Mo (molybdenum) in #229, ordered alloy with rhodium at a site fraction x = 1/16 on the molybdenum sublattice, Mo$_{15}$Rh cell in Pm-3m, no net charge
functional: RPBE
average cell edge a reduced to the host unit cell: 3.171 Å

W (wolfram) in #229, ordered alloy with lead at a site fraction x = 1/16 on the tungsten sublattice, W$_{15}$Pb cell in Pm-3m, no net charge
functional: DFT (r2SCAN)
average cell edge a reduced to the host unit cell: 3.191 Å

InP in F-43m, ordered alloy with Sb on 1 of 8 P sites, neutral In8P7Sb cell of symmetry F-43m
functional: DFT (PBEsol)
average cell edge a reduced to the host unit cell: 5.960 Å

TiN (titanium(III) nitride) in #225, ordered alloy with aluminum at a site fraction x = 1/8 on the titanium sublattice, neutral Ti7AlN8 cell of symmetry Fm-3m
functional: DFT (r2SCAN)
average cell edge a reduced to the host unit cell: 4.212 Å